First-principles data

When monoclinic Pd8PtAl2 (C2/m, no. 12) is calculated with r²SCAN, the elastic constant (C11) is 272 GPa, the elastic constant (C12) is 154 GPa, the elastic constant (C13) is 115 GPa, the elastic constant (C22) is 233 GPa, the elastic constant (C23) is 159 GPa and the elastic constant (C33) is 290 GPa.

We ran r²SCAN on tetragonal TiPd5Al2 (I4/mmm, no. 139) and found that its elastic constant (C11) is 237 GPa, its elastic constant (C12) is 138 GPa, its elastic constant (C13) is 168 GPa, its elastic constant (C33) is 219 GPa, its elastic constant (C44) is 107 GPa and its elastic constant (C66) is 97.9 GPa.